DFT results

[PET-MAD-S 1.6 (machine-learned potential)] Ti2VCN2 (Imm2): lowest optical phonon at the zone centre (negative if imaginary) = 176.7 cm⁻¹
[DFT (PBE)] FeS (P63/mmc): density = 5.965 g/cm³, mean distance to the nearest neighbour = 2.306 Å, lattice constant a = 3.331 Å, lattice constant c = 5.095 Å, mean distance from the Fe site to its 8 nearest neighbours = 2.367 Å [measured: FeS (phase not stated): density 4.84 g/cm³ (293 K)]
[DFT (PBEsol)] monoclinic HfN₄Nb₂Ti (P2/m, no. 10): energy of formation = -1.60 eV per atom
[DFT (PBEsol)] tetragonal AlGaIn₂P₄ (I-4, no. 82): theoretical smallest direct gap = 1.428 eV
[MACE-MPA-0 (machine-learned potential)] hexagonal Ag₃Cu₃Ga₂ (P-6m2, no. 187): energy of formation = 0.01 eV per atom
[DFT (PBEsol)] monoclinic Ga₃O₆Sc (Cm, no. 8), +2% biaxial strain in the (001) plane: theoretical band gap = 2.37 eV
[DFT (PBEsol)] rhombohedral O₈SiSn₃ (R-3, no. 148), -0.5% biaxial strain in the (0001) plane (remark: doubtful): hole mass (harmonic mean over directions) = 2.806 m_e
[DFT-LDA] rhombohedral Li₂O₆OsTa (R3, no. 146): net moment = 0.16 μB per atom